Relaxed structures from a DFT study of these cases:
- bulk wurtzite GaN; stress-free
- bulk cubic perovskite LaNiO3; stress-free
- a shorted capacitor of wurtzite GaN (0001) between LaO-ended LaNiO3(001) electrodes; 8 cation planes thick, cubic perovskite LaNiO3 strained to fit the film, single domain

They can include metastable forms, forms that only their symmetry keeps from distorting, and reference structures, such as a clean host or a free molecule. Many lattices were held, and may come from another functional. Learned potentials proposed many of the starting structures, and made any amorphous part.

A periodic stack of film and electrode (40 Ga, 12 La, 40 N, 9 Ni and 30 O atoms), relaxed in r2SCAN+rVV10 with its third lattice vector free:
131
Lattice="0 5.5101 0 -7.9532 2.7551 0 2.8672 -1.1138 35.447" pbc="T T T"
Ga -4.786 2.752 0.015
Ga -3.105 5.45 0.083
N -1.574 2.727 1.925
N -6.335 5.488 1.916
N 0.023 5.494 1.898
N -4.737 2.718 1.955
N -3.161 5.456 1.999
Ga -6.349 3.649 2.54
Ga 0.022 3.661 2.525
Ga -1.549 0.891 2.558
Ga -3.148 3.62 2.601
Ga -4.76 6.39 2.578
N -1.562 0.887 4.521
N -6.336 3.641 4.509
N -3.154 3.635 4.547
N 0.025 3.642 4.502
N -4.748 6.394 4.532
Ga -1.555 2.72 5.15
Ga -6.344 5.475 5.14
Ga -3.151 5.48 5.15
Ga 0.028 5.475 5.136
Ga -4.752 2.721 5.152
N -4.748 2.72 7.112
N -1.563 2.72 7.11
N -6.339 5.475 7.104
N -3.154 5.477 7.112
N 0.026 5.475 7.102
Ga -1.562 0.884 7.736
Ga -6.339 3.639 7.732
Ga -3.156 3.639 7.733
Ga 0.025 3.641 7.732
Ga -4.748 6.391 7.733
N -1.567 0.882 9.7
N -6.342 3.637 9.693
N -3.158 3.636 9.699
N 0.021 3.638 9.693
N -4.75 6.391 9.7
Ga 0.024 -0.039 10.324
Ga -4.753 2.721 10.322
Ga -1.566 2.719 10.325
Ga -6.345 5.473 10.319
Ga -3.158 5.472 10.324
N 0.02 -0.039 12.281
N -4.761 2.726 12.289
N -1.568 2.722 12.293
N -6.356 5.472 12.275
N -3.161 5.473 12.292
Ga -1.561 0.882 12.908
Ga -6.358 3.645 12.922
Ga -3.164 3.632 12.914
Ga 0.024 3.645 12.925
Ga -4.769 6.389 12.886
N -4.782 6.383 14.834
N -1.551 0.881 14.869
N -6.372 3.646 14.88
N -3.162 3.629 14.895
N 0.034 3.649 14.886
Ga -3.177 5.518 15.432
Ga -4.8 2.694 15.453
Ga -1.531 2.709 15.474
Ga 0.02 -0.045 15.571
Ga -6.342 5.474 15.565
N -4.779 2.706 17.411
N -3.171 5.51 17.381
N 0.018 -0.05 17.546
N -1.567 2.716 17.482
N -6.349 5.476 17.505
Ga -3.192 3.662 17.609
Ga -1.607 0.862 18.093
Ga -6.316 3.643 18.142
Ga 0.031 3.608 18.202
Ga -4.716 6.418 18.325
O -1.828 0.86 19.926
O -6.165 3.588 19.993
O -0.082 3.491 20.079
La -2.624 2.735 21.118
La -0.099 0.074 21.243
La -5.705 5.592 21.179
O -4.142 4.211 22.36
O -4.115 1.463 22.486
O -1.525 1.45 22.84
O -1.532 4.167 22.794
Ni -2.865 5.552 22.809
O 1.179 1.433 22.947
Ni -5.391 2.84 22.863
Ni -0.164 2.822 22.949
O 1.213 4.201 22.995
La -0.143 0.079 24.941
O -0.194 2.782 24.886
O -5.275 2.957 24.883
O -2.918 5.467 24.871
La -2.758 2.821 24.969
La -5.489 5.57 24.958
O 1.165 4.231 26.579
O -4.127 1.434 26.744
O -1.46 1.416 26.675
O 1.205 1.471 26.732
O -1.497 4.174 26.74
Ni -5.434 2.828 26.769
Ni -0.148 2.824 26.752
Ni -2.812 5.56 26.769
O -4.119 4.183 26.991
La -0.16 0.065 28.709
O -5.63 2.592 28.685
La -2.771 2.792 28.665
O -0.119 2.868 28.659
La -5.46 5.593 28.654
O -2.663 5.759 28.687
O -4.133 4.196 30.322
O -4.129 1.435 30.541
O 1.165 1.467 30.568
Ni -5.466 2.824 30.564
Ni -0.139 2.83 30.618
O -1.456 4.177 30.567
Ni -2.786 5.563 30.565
O -1.425 1.448 30.701
O 1.133 4.2 30.816
La 2.589 2.746 32.297
La -2.864 2.798 32.304
O 2.605 0.231 32.398
O -2.898 5.444 32.418
La -0.156 0.066 32.464
N -0.451 2.441 33.27
N -0.299 2.524 34.745
N 1.206 -0.239 34.768
N -3.435 2.541 34.77
N -5.066 5.303 34.774
O -1.822 5.282 34.959
Ga -5.087 1.654 35.324
Ga 1.339 1.574 35.394
Ga -3.513 4.365 35.385
